First-principles data

| compound | theory | shortest bond from adsorbate Al to surface Al [Å] | shortest bond from adsorbate H to surface Al [Å] | Al-Cl bond length within the adsorbate [Å] | longest Al-H bond length within the adsorbate [Å] |
|---|---|---|---|---|---|
| adsorbed AlH3Cl on Al-terminated NiAl(100) | rev-vdW-DF2 | 2.64 | 1.67 | 2.12 | 1.88 |